Computed values

| Compound | Symmetry | Case | Method | Electronic DOS in a window of about ±0.2 eV centered on the Fermi energy [states/eV per atom] |
|---|---|---|---|---|
| Hf5CoZn4 (110) surface | P4/mmm | film thickness 4.6 Å | PBEsol | 1.097 |